Relaxed structures from a DFT study of interstitial O near the interface of SiO2 on Si(110)

They can include metastable forms and reference structures, such as a clean host or a free molecule. Learned potentials proposed many of the starting structures, and made any amorphous part.

A periodic cell (H6O74Si152, charge -2), relaxed in r2SCAN:
232
Lattice="10.8886 0 0 0 11.5491 0 -0.1241 0.8352 31.0585" pbc="T T T"
Si 1.537 4.119 0.447
Si 1.518 0.341 0.59
Si 7.966 2.205 0.606
Si 7.972 6.136 0.574
Si 2.942 2.223 0.685
Si 2.856 6.071 0.686
Si 1.422 7.914 0.654
Si 2.72 9.883 0.68
Si 6.682 0.241 0.814
Si 6.698 4.174 0.807
Si 8.097 9.943 0.793
Si 6.689 8.069 0.856
Si 9.524 2.229 2.427
Si 0.057 4.137 2.387
Si 9.529 6.06 2.408
Si 0.036 0.326 2.484
Si 0.006 7.977 2.55
Si 9.566 9.931 2.611
Si 5.359 0.279 2.728
Si 4.057 2.235 2.74
Si 5.42 4.144 2.747
Si 4.076 6.061 2.697
Si 4 9.91 2.666
Si 5.385 8.017 2.773
Si 8.194 2.215 4.434
Si 1.295 4.145 4.444
Si 8.201 6.057 4.424
Si 1.307 0.304 4.496
Si 1.312 7.981 4.522
Si 8.189 9.921 4.537
Si 6.82 0.291 4.551
Si 2.654 2.229 4.585
Si 6.842 4.139 4.574
Si 2.665 6.058 4.554
Si 6.84 7.987 4.586
Si 2.65 9.918 4.561
Si -0.025 0.291 6.441
Si 9.503 2.21 6.406
Si 10.858 4.139 6.4
Si 9.501 6.063 6.403
Si 5.432 0.291 6.458
Si 4.062 2.218 6.47
Si 5.442 4.136 6.471
Si 4.065 6.055 6.455
Si -0.026 7.983 6.458
Si 5.436 7.982 6.48
Si 4.063 9.911 6.454
Si 9.511 9.913 6.475
Si 8.141 2.208 8.342
Si 1.337 4.133 8.337
Si 8.139 6.06 8.34
Si 1.347 0.282 8.366
Si 6.775 0.283 8.388
Si 2.706 2.211 8.388
Si 6.78 4.132 8.396
Si 2.709 6.054 8.379
Si 1.347 7.979 8.379
Si 6.773 7.981 8.414
Si 2.712 9.905 8.39
Si 8.137 9.906 8.389
Si 5.418 0.277 10.312
Si 4.053 2.203 10.316
Si 9.503 2.2 10.268
Si -0.027 4.131 10.265
Si 5.42 4.128 10.318
Si 4.058 6.053 10.312
Si 9.5 6.058 10.265
Si -0.015 7.977 10.308
Si 5.422 7.978 10.347
Si 4.056 9.899 10.332
Si 9.507 9.898 10.304
Si -0.021 11.823 10.293
Si 2.677 2.196 12.226
Si 8.142 2.193 12.197
Si 1.326 4.131 12.2
Si 6.784 4.125 12.233
Si 2.697 6.052 12.231
Si 8.145 6.054 12.196
Si 8.156 9.893 12.235
Si 1.325 11.811 12.232
Si 6.784 11.809 12.226
Si 1.331 7.975 12.254
Si 6.78 7.982 12.281
Si 2.698 9.897 12.266
Si 4.062 2.175 14.122
Si 9.516 2.184 14.104
Si -0.029 4.118 14.124
Si 5.406 4.106 14.147
Si 4.075 6.063 14.143
Si 9.496 6.055 14.117
Si 5.413 11.813 14.141
Si -0.022 7.971 14.194
Si 5.415 7.987 14.224
Si 4.031 9.894 14.225
Si 9.489 9.882 14.178
Si -0.026 11.805 14.166
Si 8.201 2.186 16.035
Si 1.451 4.098 15.959
Si 8.066 6.042 15.98
Si 2.709 6.059 16.044
Si 2.761 2.152 16.065
Si 6.778 4.083 16.05
Si 8.069 9.89 16.067
Si 1.316 11.834 16.11
Si 6.773 11.84 16.052
Si 1.288 7.959 16.168
Si 6.692 7.972 16.221
Si 2.672 9.884 16.188
Si 9.489 5.925 17.803
Si 9.615 2.317 17.947
Si 0.158 4.175 17.857
Si 4.112 2.16 18.007
Si 5.443 4.09 18.002
Si 4.017 5.962 17.992
Si 10.669 7.943 18.021
Si 9.406 9.946 17.977
Si -0.06 11.805 18.049
Si 5.457 11.778 18.003
Si 5.287 7.905 18.225
Si 4 9.948 18.182
O 8.557 5.507 19.099
H 3.204 2.176 19.192
O 8.586 2.767 19.152
O 0.98 4.305 19.287
O 3.083 5.879 19.336
O 6.454 11.711 19.303
O 6.352 4.109 19.374
O 8.533 10.083 19.368
O 0.863 11.582 19.388
O 3.128 10.277 19.545
O 6.075 7.619 19.648
Si 7.932 4.144 19.733
Si 1.883 5.276 20.236
Si 0.265 7.887 20.319
Si 7.418 10.837 20.276
Si 1.762 10.637 20.365
O 1.06 9.234 20.728
O 1.019 6.524 20.781
H 9.824 7.92 20.943
O 6.606 9.698 21.064
Si 6.112 8.154 21.195
O 8.227 4.17 21.276
O 8.063 11.886 21.31
O 2.45 4.427 21.462
O 1.943 11.438 21.727
O 4.624 8.191 21.835
O 7.019 7.223 22.149
O 3.085 2.041 22.417
O 4.902 3.958 22.358
Si 3.32 3.636 22.561
Si 7.659 0.827 22.814
O 6.595 2.033 22.772
Si 8.687 4.642 22.754
O 9.197 6.176 22.759
Si 2.026 0.94 22.963
O 9.906 3.688 23.173
O 0.641 1.685 23.314
Si 6.049 3.422 23.396
Si 8.171 7.305 23.372
O 8.403 8.939 23.392
Si 4.431 8.319 23.457
O 8.991 1.246 23.59
O 7.31 4.409 23.593
O 6.933 11.162 23.55
O 3.214 9.31 23.777
Si 10.172 2.288 23.938
O 4.074 6.861 24.049
O 2.886 4.019 24.073
O 5.814 8.913 24.072
Si 7.218 9.716 24.205
O 2.508 11.716 24.287
O 0.726 9.848 24.658
O 5.289 3.234 24.822
Si 2.287 10.176 24.796
O 7.977 6.926 24.9
H 0.315 8.998 24.925
Si 3.86 3.803 25.37
O 10.161 2.545 25.528
Si 3.499 6.691 25.584
O 1.929 6.972 25.625
O 10.409 7.433 25.61
O 7.601 10.001 25.747
O 9.093 4.924 25.9
O 4.013 5.229 26.088
Si 9.089 6.595 26.243
H 6.612 0.731 26.349
O 3.212 2.705 26.348
O 2.842 10.04 26.317
O 4.311 7.825 26.416
Si 9.578 3.591 26.645
Si 0.686 6.945 26.825
Si 6.741 10.892 26.799
O 5.298 10.237 26.981
Si 4.03 9.26 27.084
O 7.895 7.166 27.295
O 8.291 2.926 27.426
O 1.434 1.229 27.634
O 10.192 6.346 27.595
O 1.631 5.771 27.689
O 1.086 8.305 27.707
Si 2.671 2.253 27.791
O 10.715 3.704 27.794
O 7.47 10.867 28.249
O 9.867 12.008 28.341
Si 0.976 4.586 28.52
O 9.678 9.399 28.494
O 3.852 1.467 28.6
O 2.213 3.498 28.704
Si 7.426 6.646 28.711
O 3.842 8.942 28.672
Si 7.565 3.446 28.76
O 7.429 5.034 28.779
Si 0.353 9.118 28.842
Si 0.537 12.082 28.77
O 6.053 2.861 28.86
O 5.886 7.148 28.937
Si 8.938 10.78 28.863
O 1.078 10.577 29.013
Si 4.75 8.029 29.645
Si 4.909 2.063 29.655
O 8.393 2.978 30.105
O 0.586 4.938 30.092
O 8.285 7.112 30.05
O 0.619 1.31 30.204
O 0.424 8.487 30.351
O 5.614 0.886 30.522
O 3.776 7.035 30.484
O 8.865 10.874 30.485
H 3.556 10.732 30.614
O 4.112 3.004 30.718
O 5.494 9.046 30.677
H 5.581 5.045 30.768

A periodic cell (H6O74Si152, charge -2), relaxed in r2SCAN:
232
Lattice="10.8886 0 0 0 11.5491 0 -0.1241 0.8352 31.0585" pbc="T T T"
Si 1.552 4.144 0.459
Si 1.534 0.338 0.585
Si 7.983 2.184 0.621
Si 8.011 6.116 0.618
Si 2.931 2.246 0.672
Si 2.911 6.074 0.675
Si 1.472 7.917 0.679
Si 2.755 9.89 0.697
Si 6.684 0.23 0.814
Si 6.726 4.162 0.83
Si 8.115 9.933 0.798
Si 6.726 8.053 0.873
Si 9.555 2.231 2.432
Si 0.093 4.141 2.413
Si 9.567 6.057 2.438
Si 0.068 0.327 2.493
Si 0.037 7.979 2.563
Si 9.593 9.936 2.612
Si 5.373 0.28 2.737
Si 4.051 2.226 2.736
Si 4.105 6.058 2.698
Si 4.026 9.907 2.683
Si 5.429 4.128 2.756
Si 5.407 8.012 2.781
Si 8.218 2.215 4.437
Si 8.218 6.056 4.437
Si 1.328 0.305 4.509
Si 1.316 4.143 4.467
Si 1.333 7.982 4.537
Si 8.211 9.924 4.538
Si 6.841 0.293 4.555
Si 2.674 2.228 4.599
Si 6.859 4.135 4.578
Si 2.686 6.057 4.555
Si 6.862 7.989 4.591
Si 2.669 9.918 4.572
Si -0.01 0.291 6.45
Si 9.52 2.212 6.412
Si -0.015 4.141 6.416
Si 9.516 6.063 6.415
Si 5.451 0.293 6.463
Si 4.082 2.219 6.479
Si 5.46 4.137 6.475
Si 4.083 6.057 6.456
Si -0.012 7.983 6.466
Si 5.453 7.985 6.483
Si 4.082 9.914 6.463
Si 9.527 9.914 6.48
Si 8.154 2.211 8.346
Si 1.352 4.136 8.348
Si 8.151 6.063 8.35
Si 1.361 0.285 8.373
Si 6.79 0.286 8.393
Si 2.72 2.213 8.394
Si 6.793 4.136 8.401
Si 2.723 6.058 8.38
Si 1.36 7.982 8.385
Si 6.786 7.984 8.418
Si 2.725 9.908 8.395
Si 8.15 9.909 8.392
Si -0.011 0.279 10.297
Si 5.426 0.282 10.314
Si 4.063 2.208 10.322
Si 9.514 2.205 10.272
Si -0.016 4.136 10.273
Si 5.428 4.133 10.32
Si 4.067 6.058 10.315
Si 9.511 6.062 10.274
Si -0.005 7.981 10.313
Si 5.431 7.983 10.348
Si 4.066 9.904 10.337
Si 9.517 9.902 10.308
Si 2.683 2.203 12.229
Si 8.146 2.2 12.196
Si 1.332 4.138 12.208
Si 6.79 4.132 12.234
Si 2.703 6.059 12.233
Si 8.151 6.06 12.203
Si 8.162 9.9 12.235
Si 1.331 11.819 12.236
Si 6.79 11.816 12.226
Si 1.337 7.981 12.259
Si 6.786 7.988 12.28
Si 2.704 9.903 12.268
Si 4.065 2.185 14.124
Si 9.518 2.194 14.103
Si -0.029 4.127 14.129
Si 5.409 4.116 14.146
Si 4.076 6.071 14.146
Si 9.496 6.063 14.128
Si 5.416 11.823 14.139
Si -0.022 7.979 14.195
Si 5.417 7.995 14.219
Si 4.034 9.903 14.225
Si 9.492 9.891 14.178
Si -0.026 11.815 14.166
Si 8.204 2.198 16.034
Si 1.445 4.107 15.967
Si 6.777 4.092 16.05
Si 2.701 6.068 16.043
Si 8.067 6.05 15.995
Si 6.776 11.853 16.048
Si 2.758 2.164 16.062
Si 8.07 9.902 16.065
Si 1.314 11.847 16.109
Si 1.283 7.969 16.169
Si 6.692 7.983 16.211
Si 2.664 9.896 16.181
Si 9.484 5.932 17.826
Si 9.616 2.329 17.947
Si 0.16 4.187 17.873
Si 4.104 2.172 18.003
Si 5.432 4.103 17.992
Si 4.005 5.973 17.989
Si 10.662 7.957 18.022
Si 9.407 9.964 17.972
Si -0.056 11.82 18.049
Si 5.448 11.792 17.988
Si 5.268 7.924 18.191
Si 3.986 9.968 18.168
O 8.574 2.767 19.148
O 8.566 5.506 19.133
H 3.201 2.184 19.193
O 0.984 4.319 19.305
O 3.086 5.893 19.346
O 6.436 11.719 19.295
O 6.341 4.123 19.366
O 8.535 10.112 19.364
O 0.859 11.604 19.397
O 3.126 10.297 19.541
O 6.062 7.647 19.614
Si 7.916 4.139 19.731
Si 1.883 5.299 20.25
Si 0.265 7.914 20.314
Si 7.411 10.859 20.262
Si 1.765 10.66 20.368
O 1.061 9.257 20.734
O 1.014 6.551 20.781
H 9.827 7.95 20.948
O 6.619 9.71 21.059
Si 6.081 8.183 21.152
O 8.178 4.129 21.285
O 8.034 11.916 21.3
O 2.441 4.477 21.497
O 1.955 11.455 21.734
O 4.597 8.249 21.794
O 6.971 7.214 22.097
O 3.059 2.081 22.414
O 4.881 3.987 22.409
Si 3.294 3.673 22.601
Si 8.645 4.609 22.75
O 9.148 6.152 22.741
Si 7.631 0.839 22.807
O 6.547 2.027 22.798
Si 2.015 0.971 22.96
O 9.886 3.7 23.191
O 0.611 1.69 23.293
Si 8.118 7.293 23.291
Si 6.007 3.409 23.444
Si 4.414 8.367 23.419
O 8.401 8.905 23.372
O 6.937 11.154 23.542
O 8.965 1.258 23.573
O 7.29 4.385 23.628
O 3.255 9.411 23.768
Si 10.152 2.286 23.936
O 4.016 6.917 23.985
O 5.834 8.887 24.025
O 2.851 4.023 24.116
Si 7.22 9.708 24.181
O 2.491 11.779 24.305
O 0.759 9.865 24.67
O 7.928 6.897 24.842
Si 2.32 10.237 24.812
O 5.24 3.199 24.859
H 0.449 9.001 24.981
Si 3.833 3.842 25.422
O 10.124 2.522 25.523
Si 3.507 6.742 25.548
O 1.94 7.044 25.626
O 7.622 9.946 25.722
O 10.398 7.196 25.871
O 9.07 4.883 26.013
O 4.119 5.308 26.002
Si 8.951 6.512 26.1
O 4.353 7.883 26.347
O 2.853 10.071 26.332
H 6.768 0.72 26.352
O 3.16 2.849 26.476
Si 9.565 3.503 26.704
Si 6.799 10.872 26.785
O 5.314 10.302 26.907
Si 0.818 6.812 26.953
Si 4.071 9.296 27.059
O 8.245 2.852 27.428
O 8.082 7.081 27.356
O 1.859 5.597 27.542
O 1.416 1.269 27.66
O 10.69 3.603 27.831
O 1.16 8.231 27.765
Si 2.566 2.393 27.913
O 10.591 6.078 28.046
O 7.497 10.756 28.241
O 9.868 11.952 28.332
Si 0.773 4.789 28.508
O 9.729 9.34 28.493
O 3.935 8.95 28.643
O 3.764 1.553 28.675
Si 7.553 3.396 28.774
O 7.459 4.991 28.78
Si 7.495 6.594 28.754
Si 0.54 12.067 28.768
O 6.032 2.857 28.867
O 2.038 3.554 28.868
O 5.966 7.154 28.892
Si 0.408 9.09 28.858
Si 8.967 10.711 28.865
O 1.114 10.561 28.966
Si 4.822 8.022 29.624
Si 4.88 2.092 29.686
O 8.386 2.931 30.112
O 8.328 7.071 30.088
O 0.574 1.232 30.237
O 0.533 5.022 30.177
O 0.459 8.511 30.385
O 5.599 0.9 30.531
O 3.831 7.046 30.465
O 8.874 10.814 30.481
H 3.596 10.716 30.634
O 5.569 9.027 30.66
O 4.155 3.059 30.775
H 5.633 5.067 30.772

A periodic cell (H6O74Si152), relaxed in r2SCAN:
232
Lattice="10.8886 0 0 0 11.5491 0 -0.1241 0.8352 31.0585" pbc="T T T"
Si 1.512 4.14 0.519
Si 1.517 0.366 0.629
Si 7.946 2.17 0.642
Si 8.019 6.104 0.609
Si 2.885 6.084 0.666
Si 2.761 9.922 0.739
Si 6.642 0.225 0.834
Si 2.908 2.257 0.786
Si 6.716 4.162 0.841
Si 1.48 7.957 0.792
Si 8.096 9.938 0.799
Si 6.731 8.042 0.865
Si 9.524 2.222 2.442
Si 0.048 4.142 2.439
Si 0.036 0.322 2.508
Si 9.547 6.066 2.452
Si 0.015 7.985 2.626
Si 9.561 9.936 2.625
Si 4.088 6.054 2.689
Si 4.029 9.91 2.716
Si 5.373 0.274 2.773
Si 4.076 2.235 2.795
Si 5.433 4.144 2.775
Si 5.405 8.005 2.771
Si 1.317 0.298 4.516
Si 8.204 2.216 4.456
Si 1.306 4.142 4.477
Si 8.205 6.06 4.456
Si 6.837 0.294 4.587
Si 2.659 2.224 4.624
Si 6.854 4.139 4.601
Si 2.675 6.057 4.557
Si 1.322 7.98 4.581
Si 6.843 7.986 4.599
Si 2.659 9.913 4.595
Si 8.193 9.919 4.557
Si 9.515 2.208 6.422
Si -0.025 4.138 6.427
Si 9.509 6.061 6.431
Si -0.02 0.286 6.458
Si 5.438 0.29 6.486
Si 4.071 2.216 6.502
Si 5.447 4.134 6.491
Si 4.073 6.052 6.461
Si -0.023 7.979 6.501
Si 5.439 7.98 6.492
Si 4.073 9.91 6.482
Si 9.518 9.909 6.492
Si 1.353 0.279 8.382
Si 6.783 0.28 8.409
Si 2.709 2.207 8.412
Si 8.145 2.204 8.352
Si 1.345 4.13 8.357
Si 6.786 4.128 8.414
Si 2.714 6.051 8.385
Si 8.141 6.056 8.361
Si 1.355 7.975 8.409
Si 6.78 7.978 8.421
Si 2.715 9.902 8.411
Si 8.14 9.903 8.4
Si 4.058 2.199 10.335
Si 9.508 2.196 10.273
Si -0.025 4.127 10.279
Si 5.42 4.124 10.331
Si 4.063 6.049 10.314
Si 9.505 6.053 10.283
Si -0.014 7.972 10.329
Si 5.423 7.974 10.348
Si 4.061 9.896 10.345
Si 9.513 9.894 10.311
Si -0.019 11.82 10.302
Si 5.418 11.822 10.327
Si 2.679 2.193 12.24
Si 8.138 2.189 12.191
Si 1.329 4.127 12.21
Si 6.784 4.12 12.244
Si 2.697 6.047 12.228
Si 8.143 6.048 12.209
Si 8.155 9.89 12.232
Si 1.33 11.81 12.238
Si 6.786 11.806 12.236
Si 1.335 7.97 12.267
Si 6.783 7.977 12.274
Si 2.697 9.894 12.272
Si 4.062 2.171 14.137
Si 9.514 2.181 14.088
Si -0.035 4.111 14.128
Si 9.493 6.048 14.13
Si 4.077 6.055 14.134
Si 5.406 4.101 14.159
Si -0.028 7.964 14.198
Si 5.41 7.982 14.204
Si 4.032 9.894 14.224
Si 9.494 9.88 14.166
Si -0.03 11.806 14.163
Si 5.414 11.811 14.151
Si 8.204 2.185 16.016
Si 1.441 4.084 15.964
Si 2.695 6.043 16.02
Si 8.067 6.037 15.998
Si 8.073 9.889 16.045
Si 2.757 2.144 16.078
Si 6.777 4.079 16.066
Si 1.302 11.831 16.112
Si 6.779 11.84 16.061
Si 1.289 7.949 16.165
Si 6.697 7.974 16.183
Si 2.65 9.886 16.169
Si 9.49 5.915 17.825
Si 9.619 2.303 17.919
Si 0.162 4.168 17.873
Si 4.109 2.163 18.022
Si 5.439 4.096 18.019
Si 4.004 5.963 17.954
Si 10.677 7.934 18.021
Si 9.401 9.92 17.953
Si 5.447 11.778 18.002
Si 5.243 7.926 18.12
Si 3.966 9.967 18.148
Si 10.814 11.792 18.051
O 8.534 2.726 19.09
O 8.575 5.485 19.14
H 3.207 2.168 19.213
O 0.989 4.314 19.31
O 3.073 5.933 19.311
O 8.479 9.994 19.325
O 6.413 11.667 19.334
O 6.343 4.126 19.409
O 0.837 11.594 19.409
O 3.111 10.276 19.538
O 6.024 7.64 19.559
Si 7.934 4.103 19.704
Si 1.892 5.317 20.218
Si 7.403 10.771 20.241
Si 0.267 7.908 20.315
Si 1.754 10.649 20.361
O 1.022 6.547 20.801
O 1.048 9.256 20.766
H 9.831 7.926 20.961
Si 6.006 8.143 21.087
O 6.603 9.65 21.094
O 8.311 4.031 21.248
O 8.116 11.785 21.275
O 2.505 4.509 21.464
O 4.514 8.208 21.738
O 1.958 11.46 21.733
O 6.828 7.113 22.044
O 4.965 3.942 22.34
O 3.088 2.103 22.396
Si 3.365 3.689 22.53
Si 7.715 0.775 22.746
O 6.563 1.9 22.685
Si 8.727 4.513 22.712
O 9.062 6.097 22.791
Si 2.095 0.96 22.954
O 10.02 3.716 23.236
Si 7.923 7.154 23.247
Si 6.08 3.292 23.335
Si 4.341 8.34 23.346
O 8.293 8.726 23.43
O 9.026 1.304 23.493
O 0.719 1.652 23.455
O 7.392 4.199 23.587
O 7.085 11.124 23.588
O 3.062 9.227 23.722
Si 10.218 2.274 23.955
O 4.11 6.869 24.004
O 5.697 8.991 23.959
O 2.983 4.087 24.066
Si 7.165 9.644 24.166
O 2.717 11.741 24.241
O 0.743 10.142 24.722
O 5.344 3.126 24.78
O 7.484 6.669 24.763
Si 2.348 10.248 24.765
H 0.286 9.379 25.104
Si 3.964 3.779 25.329
O 10.001 6.961 25.309
O 10.089 2.494 25.566
Si 3.793 6.689 25.583
O 7.547 9.778 25.731
Si 8.568 6.354 25.939
O 2.211 6.91 25.885
O 8.888 4.781 26.077
O 4.233 5.207 26.067
O 10.63 7.916 26.207
O 3.264 2.722 26.315
O 2.896 9.931 26.266
H 6.94 12.216 26.256
O 4.583 7.87 26.352
Si 9.398 3.386 26.725
Si 6.853 10.844 26.749
Si 1.032 7.169 26.934
O 5.313 10.421 26.902
Si 4.179 9.298 27.024
O 8.138 7.014 27.347
O 8.098 2.719 27.436
O 1.361 1.357 27.603
Si 2.626 2.349 27.736
O 0.639 5.811 27.664
O 10.415 3.586 27.978
O 1.35 8.271 28.053
O 7.55 10.72 28.204
O 2.123 3.729 28.44
O 9.886 12.006 28.364
O 9.837 9.406 28.501
Si 0.705 4.497 28.592
O 3.992 8.938 28.59
O 3.704 1.569 28.661
O 7.461 4.945 28.697
Si 7.461 3.344 28.789
Si 7.468 6.546 28.752
Si 0.553 12.165 28.787
O 5.918 2.898 28.883
O 5.952 7.111 28.872
Si 8.995 10.743 28.877
Si 0.476 9.228 29.006
O 1.184 10.685 29.015
Si 4.818 8.005 29.62
Si 4.792 2.115 29.72
O 8.347 7.007 30.05
O 8.312 2.897 30.106
O 0.66 1.399 30.206
O 0.519 4.887 30.153
O 3.767 7.049 30.407
O 0.416 8.637 30.499
O 8.874 10.838 30.481
O 5.514 0.937 30.562
O 5.571 8.997 30.643
H 3.57 10.706 30.65
O 4.008 3.107 30.728
H 5.632 5.058 30.768

A periodic cell (H6O74Si152), relaxed in r2SCAN:
232
Lattice="10.8886 0 0 0 11.5491 0 -0.1241 0.8352 31.0585" pbc="T T T"
Si 1.507 0.315 0.613
Si 7.92 2.2 0.638
Si 1.475 4.077 0.553
Si 7.892 6.097 0.704
Si 1.35 7.92 0.674
Si 2.698 9.855 0.718
Si 6.622 0.247 0.835
Si 2.897 2.206 0.775
Si 2.734 6.058 0.777
Si 8.034 9.954 0.793
Si 6.632 4.139 0.904
Si 6.634 8.061 0.855
Si 10.876 4.112 2.447
Si 10.876 0.301 2.482
Si 9.475 2.202 2.451
Si 9.485 6.046 2.471
Si 10.817 7.984 2.554
Si 9.489 9.928 2.623
Si 4.031 6.059 2.73
Si 3.965 9.899 2.703
Si 5.323 0.266 2.76
Si 4.018 2.212 2.806
Si 5.347 4.128 2.817
Si 5.347 8.014 2.783
Si 1.258 0.286 4.505
Si 8.151 2.198 4.459
Si 1.259 4.134 4.479
Si 8.157 6.048 4.473
Si 1.264 7.978 4.523
Si 6.781 0.279 4.583
Si 2.6 2.208 4.628
Si 6.805 4.127 4.612
Si 2.618 6.056 4.581
Si 6.8 7.978 4.602
Si 2.606 9.909 4.586
Si 8.144 9.913 4.564
Si 9.473 2.2 6.422
Si 10.824 4.13 6.43
Si 9.473 6.056 6.435
Si 5.394 0.281 6.485
Si 10.828 0.279 6.457
Si 4.028 2.207 6.499
Si 5.404 4.127 6.502
Si 4.031 6.049 6.474
Si 5.399 7.975 6.495
Si 10.83 7.976 6.47
Si 4.029 9.902 6.474
Si 9.479 9.903 6.492
Si 1.324 0.275 8.376
Si 6.752 0.276 8.403
Si 2.679 2.204 8.414
Si 8.114 2.201 8.356
Si 1.316 4.126 8.357
Si 6.756 4.126 8.418
Si 2.683 6.048 8.397
Si 8.112 6.054 8.365
Si 1.325 7.973 8.387
Si 6.75 7.975 8.421
Si 2.685 9.899 8.408
Si 8.111 9.899 8.403
Si 4.041 2.199 10.333
Si 9.489 2.196 10.272
Si 5.402 4.124 10.339
Si 10.845 4.127 10.282
Si 4.045 6.049 10.321
Si 9.487 6.053 10.28
Si -0.032 7.972 10.317
Si 4.042 9.896 10.341
Si 9.495 9.894 10.308
Si -0.037 11.82 10.302
Si 5.4 11.822 10.327
Si 5.404 7.974 10.351
Si 2.671 2.196 12.241
Si 8.133 2.192 12.197
Si 1.321 4.129 12.208
Si 6.779 4.123 12.247
Si 2.689 6.049 12.237
Si 8.137 6.051 12.209
Si 8.149 9.893 12.234
Si 1.322 11.812 12.235
Si 6.78 11.808 12.231
Si 1.327 7.973 12.257
Si 6.777 7.98 12.272
Si 2.689 9.896 12.272
Si 4.066 2.178 14.133
Si 9.519 2.187 14.093
Si -0.029 4.118 14.132
Si 4.079 6.061 14.14
Si 9.497 6.054 14.124
Si 5.415 11.816 14.147
Si 5.41 4.107 14.165
Si -0.022 7.969 14.195
Si 5.412 7.988 14.204
Si 4.034 9.898 14.22
Si 9.498 9.885 14.165
Si -0.025 11.81 14.166
Si 8.214 2.192 16.022
Si 1.459 4.098 15.964
Si 8.078 6.044 15.993
Si 2.721 6.055 16.04
Si 8.082 9.897 16.045
Si 2.772 2.158 16.077
Si 6.788 4.086 16.072
Si 1.327 11.84 16.107
Si 6.788 11.847 16.052
Si 1.307 7.957 16.159
Si 6.708 7.98 16.179
Si 2.674 9.89 16.177
Si 9.508 5.929 17.814
Si 9.64 2.314 17.921
Si 0.18 4.181 17.869
Si 9.431 9.942 17.94
Si 4.124 2.173 18.022
Si 5.464 4.1 18.036
Si 4.038 5.974 17.98
Si 10.697 7.949 18.012
Si -0.043 11.806 18.041
Si 5.465 11.791 17.994
Si 5.298 7.929 18.145
Si 4.004 9.965 18.157
O 8.57 2.742 19.105
O 8.588 5.505 19.125
H 3.221 2.17 19.212
O 1.007 4.327 19.307
O 3.104 5.933 19.335
O 8.534 10.049 19.324
O 6.45 11.707 19.313
O 6.375 4.127 19.424
O 0.867 11.593 19.399
O 3.145 10.277 19.544
O 6.145 7.661 19.554
Si 7.968 4.123 19.708
Si 1.912 5.317 20.227
Si 7.452 10.833 20.226
Si 0.301 7.919 20.301
Si 1.785 10.657 20.356
O 1.043 6.555 20.801
O 1.081 9.263 20.769
H 9.861 7.953 20.94
Si 6.158 8.17 21.083
O 6.669 9.704 21.081
O 8.377 4.084 21.247
O 8.15 11.868 21.25
O 2.51 4.492 21.471
O 1.993 11.477 21.722
O 4.679 8.158 21.754
O 7.06 7.208 22.046
O 4.993 3.983 22.327
O 3.155 2.098 22.418
Si 3.401 3.694 22.532
Si 7.763 0.834 22.734
O 6.684 2.027 22.703
Si 8.792 4.59 22.703
O 9.259 6.153 22.738
Si 2.138 0.962 22.954
Si 8.189 7.284 23.219
Si 6.141 3.408 23.329
O 10.019 3.716 23.267
O 0.772 1.682 23.443
Si 4.523 8.304 23.361
O 8.475 8.883 23.415
O 9.097 1.265 23.504
O 7.067 11.18 23.524
O 7.412 4.391 23.552
O 3.251 9.215 23.704
Si 10.262 2.27 23.962
O 4.292 6.835 24.017
O 5.882 8.942 23.981
O 3.023 4.097 24.067
Si 7.282 9.734 24.166
O 2.731 11.714 24.238
H 0.447 9.11 24.576
O 0.844 9.984 24.589
Si 2.443 10.189 24.717
O 5.414 3.207 24.774
O 7.982 6.842 24.792
Si 4.003 3.788 25.332
O 10.152 2.452 25.577
Si 3.861 6.682 25.575
O 10.629 6.914 25.587
O 2.279 6.975 25.73
O 7.614 9.965 25.73
Si 9.104 6.404 25.868
O 9.129 4.806 26.021
O 4.227 5.2 26.106
H 6.659 0.734 26.201
O 2.949 9.921 26.235
O 3.317 2.696 26.287
O 4.634 7.845 26.379
Si 9.507 3.395 26.724
Si 0.97 6.989 26.655
Si 6.795 10.937 26.757
O 5.346 10.316 27.038
Si 4.167 9.245 27.056
O 8.916 7.195 27.3
O 8.165 2.799 27.423
O 1.44 1.289 27.552
O 7.511 7.492 27.561
O 0.915 8.299 27.584
Si 2.702 2.279 27.709
O 0.992 5.752 27.667
O 10.528 3.595 27.964
O 7.52 11.003 28.197
O 9.918 12.071 28.35
O 2.218 3.609 28.502
O 9.671 9.483 28.532
O 3.808 1.503 28.6
Si 0.844 4.458 28.597
O 7.466 5.023 28.554
O 3.82 8.842 28.59
Si 0.602 12.108 28.723
Si 7.481 3.425 28.756
Si 0.343 9.168 28.804
O 5.947 2.946 28.887
Si 7.219 6.567 28.887
O 1.141 10.585 28.866
Si 8.949 10.881 28.887
O 5.653 6.892 29.066
Si 4.83 2.106 29.692
Si 4.612 7.956 29.691
O 8.31 3.03 30.106
O 0.571 4.856 30.142
O 8.171 6.972 30.141
O 0.74 1.315 30.152
O 0.494 8.489 30.267
O 5.548 0.93 30.533
O 3.545 7.057 30.489
O 8.829 10.964 30.495
O 5.452 8.96 30.64
H 3.514 10.683 30.631
O 3.995 3.045 30.714
H 5.578 5.026 30.805
